DFT results

AMSET in r2SCAN predicts that Cs6MgGe6Si2 (Fmm2) (temperature: 300, carriers: electrons, doping: 19) has an AMSET-calculated electron mobility μe at 300 K of 24 cm²/(V s), an n-type Seebeck coefficient S (10¹⁹ cm⁻³, 300 K, AMSET) of -218 μV/K and a (S²σ)_max (n-type, T = 300 K, AMSET) of 6.4 μW/(cm K²).